{"formula": "amorphous SiO2 with 4.1 OH per nm²", "case": "band of the O-H stretch of hydrogen-bonded OH bonded to Si (the lower in wavenumber of 2 such; one mode per cell) at the reacting site before the step O-H* + SiMe3(NC4H8) → O-SiMe2(NC4H8)* + CH4, 1.5 nm² cell", "xc": "rev-vdW-DF2", "remark": "such values missed their lab check in r2SCAN+rVV10; one small patch, and a learned potential made the glass", "harmonic vibrational frequency [cm⁻¹]": 3373}
{"formula": "amorphous InGaZnO4 with 6.9 OH per nm²", "case": "gain peak (mostly the O-H stretch of OH bonded to Ga and In) in the infrared difference spectrum (after less before, reacting groups only, field normal to the surface, 20 cm-1 line width) of the step O-SiH2(NEt2)* + H2O → O-SiH2(OH)* + HNEt2 (earlier: SiH2(NEt2)2 binds at O-H and loses NEt2 as HNEt2), 1.2 nm² cell", "xc": "r²SCAN+rVV10", "remark": "such values missed their lab check in r2SCAN+rVV10; one small patch, and a learned potential made the glass; the product may have lower forms", "harmonic vibrational frequency [cm⁻¹]": 3804}
{"formula": "Si(100)-(2×1) with coadsorbed NH2 and H (one pair per dimer, all NH2 along one edge of the dimer row)", "case": "band of the umbrella of CH3 bonded to N (3 modes per cell) at the reacting site after the step N-H* + Hf(NEtMe)4 → N-Hf(NEtMe)3* + HNEtMe, lateral cell size 1.2 nm²", "xc": "DFT (PBEsol)", "remark": "the product may have lower forms", "intensity-weighted mean harmonic frequency [cm⁻¹]": 1370}
{"formula": "hydroxylated m-HfO2(-111) with 2.3 terminal and 2.3 bridging OH groups per nm²", "case": "band of the O-H stretch of OH bonded to Hf (one mode per cell) at the reacting site before the step O-H* + MoOCl4 → O-MoOCl3* + HCl, lateral cell size 1.3 nm²", "xc": "DFT (PBEsol)", "remark": "such values missed their lab check in r2SCAN+rVV10; other bonds also changed, which the equation doesn't show", "harmonic vibrational frequency [cm⁻¹]": 3704}